DFT results

YPt4Ge in Pmma, no. 51, (001) slab, 13.7 Å thick layer | DFT-PBEsol | electron work function 3.88 eV
Mo3S2Se3Te in Cm, no. 8, two-dimensional (2D) nanosheet, 2L | SG4 | calculated Eg 0.69 eV
KNi2TeSe in Cmcm, no. 63 | DFT-HSE06 | average volume per atom 22.1 A^3/atom
CdZn5O6 in C222, no. 21, N_O (next to 1 Cd and 3 Zn), 1 out of 12 | DD-RSH-CAM | calculated largest spacing between adjacent energy levels near the Fermi level 2.515 eV | calculated gap between the highest occupied and lowest unoccupied levels 2.515 eV | total magnetization of the cell 1 Bohr magnetons | largest single-site spin moment (m_max) 0.655 Bohr magnetons
NbVC in Pnma, no. 62, (100) slab, 15.7 Å thick layer | DFT-PBEsol | electronic DOS in a window of about ±0.2 eV centered on the Fermi energy 0.649 states/eV per atom
ScPtIn2 in Cmcm, no. 63, (001) slab, 3.8 Å thick layer | HSEsol | electronic DOS in a window of about ±0.2 eV centered on the Fermi energy 1.083 states/eV per atom
PdGeBi in C2/m, no. 12 | DFT-r2SCAN | a 8.785 angstrom | cell length b 4.003 angstrom | c-axis length 7.699 angstrom | mass density 9.595 g/cm3 | nearest-neighbor distance averaged over all atoms 2.625 angstrom | β angle of the conventional unit cell 97.20 °
BaSr2FeO5 in Immm, (010) surface, 8.8 Å film | DFT-HSE06 (remark: doubtful: it includes the strain energy of another functional's geometry) | surface formation energy 1.16 J m-2
YMoN3 in C2/c, no. 15 | PET-OMAD-S (machine-learned potential) | average volume per atom 14.4 A^3/atom
Ag2BiO3 in Pnn2, P substituting for O (site 1 of 3), 1 in 12 | MACE-MPA-0 (machine-learned potential) | substitution energy E_sub 2.02 eV
Pt2Zn3Sn2 in P6_3/mmc, no. 194, Pt_Zn^0 (9-fold site), 42-atom cell, μi = μi(pure element) | DFT-HSE06 (remark: doubtful: it includes the strain energy of another functional's geometry) | E_form 0.35 eV
VMnAl2 in F-43m, no. 216 | SevenNet-0 (machine-learned potential) | average volume per atom 13.2 A^3/atom
Ti3NbFe2 in P4/mmm, no. 123, (110) slab, 8.3 Å thick layer | DFT (LDA) (remark: doubtful: it includes the strain energy of another functional's geometry) | surface formation energy 2.63 J m-2
Li2ScMnSe4 in P2/m, no. 10, S_Se (next to 3 Li, 2 Mn and 1 Sc), 1 out of 16 | DFT-HSE06 (remark: doubtful: it includes the strain energy of another functional's geometry) | substitution energy E_sub -0.21 eV
Ir3Pt in P4/mmm, no. 123, (110) slab, 7.7 Å thick layer | PET-MAD-S 1.6 (machine-learned potential) | surface formation energy 2.71 J m-2
K4ZnBi2 in C222_1, no. 20, As_Bi, 1 out of 8 | r2SCANh | calculated largest spacing between adjacent energy levels near the Fermi level 1.231 eV | calculated gap between the highest occupied and lowest unoccupied levels 1.231 eV